Q: What does PBEsol give for trigonal Ga<sub>2</sub>ScN<sub>3</sub> [P3m1, #156] (at the lattice parameters of ScIn<sub>2</sub>N<sub>3</sub>)?
A: The lowest Γ-point phonon frequency excluding acoustic modes (imaginary reported as negative) is 104.3 cm-1.